Computed values

Calculations on O at the Σ11 (113)[1-10] symmetric tilt grain boundary in bcc Mo (one solute atom per 0.99 nm²) with DFT (r2SCAN) (remark: only its sign was checked against measurements) yield a Rice-Wang change in the work of separation per solute atom (negative if embrittling) (solute at its most stable site on either fracture surface) of -1.66 eV and a change in the work of separation per area (solute at its most stable site on either fracture surface) of -0.27 J/m².

With DFT (r2SCAN), we obtain for the Mn atom at a Σ9 [11̄0] asymmetric tilt boundary with (111)/(1̄1̄5) boundary planes in fcc Cu (A = 1.00 nm² per solute) (remark: only its sign was checked against measurements) a Rice-Wang change in the work of separation per solute atom (negative if embrittling) (solute left where the cleavage finds it) of 0.14 eV and a change in the work of separation per area (solute left where the cleavage finds it) of 0.02 J/m².

Calculations on Ti at the (20-21)[1-210] symmetric tilt grain boundary in hcp Ru (one solute atom per 0.72 nm²) with DFT (r2SCAN) (remark: only its sign was checked against measurements; the host has moments that may be an artifact) yield a Rice-Wang change in the work of separation per solute atom (negative if embrittling) (solute at its most stable site on either fracture surface) of -0.06 eV and a change in the work of separation per area (solute at its most stable site on either fracture surface) of -0.01 J/m².